DFT results

crystal  space group  case  theory  remark  result
the reaction CHCHCHCHCH* + O* → CHCHCCHCH* + OH* on Rh(100)  -  -  r²SCAN+rVV10//rev-vdW-DF2  not checked against measurements  reaction energy (each species adsorbed separately) -0.44 eV
bare β-Si3N4(0001)  -  surface Si atom (bonded to 3 N, and to F of the adsorbate; 0.4 Å below the adsorbate-free surface's top heavy atom; one of 2 alike) beside reacted SiF4 (split into F3Si (on N and Si) and F (on Si)), coverage 0.67 per nm²  PBEsol ΔSCF on r²SCAN+rVV10 geometries  its lab check passed, but had no case like this; the surface is metastable, as it has a lower form; other products may be lower  core-level Si 2p3/2 binding energy (from the vacuum level of the adsorbate-free surface, calibrated to one measured line) 107.53 eV; core-level Si 2p3/2 binding-energy shift (relative to the substrate's own line) 0.81 eV
gaseous Co(CF3)(CO)3  -  name: tricarbonyl(trifluoromethyl)cobalt  PBE0-D3(BJ)//ωB97X-D3(BJ)  not checked against measurements  anion vertical detachment energy 2.90 eV
first transition structure for hydrolytic scission of the Si-O bond of SiH(GeH3)2-OH, a molecular model of SiGe, in water  -  3 further explicit waters, in pure water, associative path; at this point: Si-O forms and 2 H transfers  B3LYP-D4/C-PCM  -  Si-O distance (bond to the leaving group) 1.712 Å; magnitude of the imaginary frequency 413 cm-1; Si-O distance (forming bond) 1.778 Å; angle between the forming bond and the bond to the leaving group 91 degrees
bulk AlP (F-43m) in which Se substitutes for 6.25% of the P (N_Se = 1.5×10²¹ cm⁻³)  -  periodic array of neutral dopants, at the undoped r2SCAN lattice  r²SCAN  the same calculation in HSE06 missed its lab check  change from spin-orbit coupling in the optical effective mass (undoped host with as many electrons in rigid bands) 0.0 %
Ag at the Rh(111)/β-Si3N4(0001) coincidence interface  -  one solute atom per 1.56 nm², matched at 25:3 surface cells, rotated by 30°, Si3N4 strained by 2% and 2%  r²SCAN  this method missed its lab check; an idealized interface, with no sites tried inside the Si3N4; the host has moments that may be an artifact; the fracture surfaces are metastable; includes a transfer of charge that parted faces wouldn't have  Rice-Wang change in the work of separation per solute atom (negative if embrittling) (solute on the Si3N4 fracture surface) 0.50 eV; change in the work of separation per area (solute on the Si3N4 fracture surface) 0.05 J/m²
hydrogenated a-SiC containing 42 atom % H (Si40C44H60 supercell)  -  reaction Si-H + H2S → Si-SH + H2 of one molecule with one Si-H bond, at one 1.5 Å bond picked for a low transition state, with the attacked Si bonded to 1 H and 3 C, and the leaving H to 1 Si  r²SCAN+rVV10  the glass is a bond-switching model  zero-point correction to the energy of the molecule beside the bond before it reacts (relative to the free gas and the empty glass) 0.07 eV; zero-point correction to the transition-state energy (relative to the free gas and the empty glass) -0.02 eV; zero-point correction to the reaction energy (from the free gas and the empty glass, with the by-product removed to the gas) -0.10 eV
diamond-cubic germanium  Fd-3m, cubic  substitutional sulfur paired with a single vacancy (SGe–VGe), at the measured lattice, charge 0, atom: Ge with 3 Ge at 2.49 to 2.50 Å, 2.0 Å from the defect  HSE06 ΔSCF on r²SCAN geometries  such values missed their lab check; the ground state's spin is unsure; one k-point can split like atoms by about 0.3 eV  core-level Ge 2p binding-energy shift (relative to the perfect crystal) -0.80 eV